Compound  Symmetry  Case  Functional  Remark  Surface energy [J/m²]
LiAgSO4  I-4  (100) surface, 10.1 Å film  MACE-MPA-0 (machine-learned potential)  -  0.29
(11-20)-oriented Ag4Al3 surface  No. 160  5.8-Å-thick slab  LDA  doubtful: it includes the strain energy of another functional's geometry  1.29
KBiO2  C2/c  (100) surface, 12.8 Å film  r²SCAN  -  0.51
Mg8Pt2Ni  C2/m  (110) surface, 8.5 Å film  r²SCAN  -  1.04
NiSnO3  R-3  (0001) surface, 9.2 Å film  SOGGA  doubtful: it includes the strain energy of another functional's geometry  1.61
(0 0 1)-oriented Cu2ZrTe3 surface  No. 12  21.4-Å-thick slab  r2SCAN+D3(BJ)  -  0.55
(0 1 0)-oriented Cd3S2Te surface  No. 44  6.4-Å-thick slab  Stillinger-Weber (force field)  -  0.85
(10-10)-oriented Y3PdAl5 surface  No. 189  12.1-Å-thick slab  SOGGA  doubtful: it includes the strain energy of another functional's geometry  1.65